Simulation summary

Within r²SCAN+rVV10, an atomically thin sheet of TiMoSeTe3 (space group C2/m, no. 12) (1 layer) is found to have a ΔH_f of -0.49 eV per atom.
Hf5Sn3B4N4 (space group Cm, no. 8) was studied in DFT-PBEsol, where its ΔH_f equals -0.74 eV per atom.
Within MS2, TaSn2S3Se3 (space group Cm) (remark: doubtful: it includes the strain energy of another functional's geometry) is found to have a ΔH_f of -0.56 eV per atom.
Within DFT (LDA), Bi6MoO12 (space group R-3, no. 148) (remark: doubtful: it includes the strain energy of another functional's geometry) is found to have a ΔH_f of -1.64 eV per atom.
Within DFT-HSE06, Mo4AlSi3Ge4 (space group Imm2) (remark: doubtful: it includes the strain energy of another functional's geometry) is found to have a ΔH_f of -0.32 eV per atom.
Os2PO5 (space group I41/amd, no. 141) was studied in DFT-r2SCAN, where its ΔH_f equals -1.06 eV per atom.
Within DFT-HSE06, LaYO4 (space group Cm, no. 8) is found to have a ΔH_f of -3.01 eV per atom.
Within DFT (LDA), In3GaAl2As5P (space group Cm, no. 8) (remark: doubtful: it includes the strain energy of another functional's geometry) is found to have a ΔH_f of -0.31 eV per atom.